First-principles data

| crystal | space group | method | heat of formation [eV per atom] |
|---|---|---|---|
| Ca2PdPt2Sr2 | No. 160 | HSE06 hybrid DFT | -0.75 |